First-principles data

With transition-state theory on ωB97M-V//r2SCAN+rVV10, we obtain for the reaction O-H* + Zr(NMe2)4 → O-Zr(NMe2)3* + HNMe2 (Zr(NMe2)4 = tetrakis(dimethylamido)zirconium) at a full inhibitor layer of (dimethylamino)trimethylsilane (bound by SiMe3(NMe2) + H* → SiC3H9* + C2H7N; 2.8 per nm²), less one molecule per cell, on amorphous SiO2 with 4.1 OH per nm² (1.45 nm² cell, gas at 10 Pa) (remark: not checked against measurements; from a constrained structure, not a true saddle; one patch of a glass that a learned potential made; the slab has a lower form; with estimated vibrations) an Arrhenius activation energy E_a with the adsorbed state as initial state, T = 250 °C of 0.18 eV, a lg(k/s⁻¹) for the reaction starting from the adsorbed state, 250 °C of 8.1, a log10(k_rev/s⁻¹) at 250 °C of -0.2 and a log10 of the reactive sticking probability at 250 °C of -3.8.